NbSi₄C₅ in I4̄m2, germanium dopant on a carbon site (Ge_C) (site 2 of 3), 1 in 25 / DFT-PBEsol / density of states N(E) averaged over approximately EF ± 0.4 eV 0.278 states/eV per atom
YSc₂Hf₃C₃N₃ in Cm / PET-OMAD-S (machine-learned potential) / bulk modulus B 201 GPa